Calculated properties

Crystal & Space group & Case & experiment & Theory & Remark & Work function Φ [eV] \\
\hline
Cs2CrF6 & - & (110) film, about 13 Å thick & - & DFT-PBEsol & - & 5.6 \\
Sr-Pt-Zn compound Sr$_2$PtZn & P2$_1$/m & (010) face, 8.8-Å-thick slab & - & r2SCAN+SOC & - & 2.7 \\
Pt-Ni-Cu-Al compound Pt$_2$NiCuAl$_6$ & P3m1 & (11-20) face, 8.3-Å-thick slab & - & DFT-PBEsol & - & 4.8 \\
Ba-Ag-Al compound BaAg$_2$Al & - & (11-20) film, thickness ≈ 11 Å, indices referred to the ordered cell, Au substituted for the outermost Ag & - & hybrid DFT (HSE06) & - & 3.2 \\
NiAs-type CoS & P63/mmc & (10-10) surface, 14.3 Å film & CoS (P63/mmc): work function 4.21 eV (powder, UPS) & DFT (r2SCAN) & - & 5.3 \\
Sr-Ca-Zn compound SrCa$_2$Zn$_3$ & P4/mmm & (110) face, 10.4-Å-thick slab & - & hybrid DFT (HSE06) & - & 3.0 \\
AuAgIn & I4mm & (110) surface, 10.1 Å film & - & r2SCAN+SOC & - & 4.5 \\
Ti-Ni-Al compound Ti$_2$NiAl & I4/mmm & (100) face, 6.2-Å-thick slab & - & optPBE-vdW & - & 4.3 \\
Mg-Pt-In compound MgPtIn & - & (100) film, ~14 Å thick & - & BEEF-vdW & - & 4.1 \\
Co-Ni compound Co$_2$Ni$_3$ & I4/mmm & (110) face, 3.4-Å-thick slab & - & HSEsol & doubtful: the run may have ended in a false, metastable or unconverged electronic or spin state & 4.7 \\
Pd3AuSb8 & R-3 & (0001) surface, 3.8 Å film & - & DFT-PBEsol & - & 4.3 \\
magnesium platinum palladium boride (Mg$_2$Pt$_4$Pd$_2$B) & I4/mmm & (101) face, 4.6-Å-thick slab & - & r2SCAN+rVV10 & - & 5.3 \\